amorphous SiO2 with a surface OH density of 4.1 nm⁻², band of the bend of OH bonded to Si (mixed with the antisymmetric Si-O stretch of O bonded to two Si; the lower in wavenumber of 2 such; one mode per cell) at the reacting site before the step O-H* + O-SiMe2(NMe2)* → (O)2SiMe2* + HNMe2 (earlier: SiMe2(NMe2)2 binds at O-H and loses NMe2 as HNMe2), 1.5 nm² surface cell; rev-vdW-DF2 (remark: not checked against measurements; one small patch, and a learned potential made the glass); infrared intensity per cell for polarization perpendicular to the surface: 52 km/mol
adsorbate-free Ru(0001), band of the bend of CH bonded to two C and N (mixed with the rock of CH3 bonded to C; the lower in wavenumber of 2 such; 2 modes per cell) at the reacting site after the step SiH3(NiPr2) → SiH3* + NiPr2*, 1.0 nm² surface cell; rev-vdW-DF2 (remark: not checked against measurements; the product may have lower forms); infrared intensity per cell for polarization perpendicular to the surface: 0.3 km/mol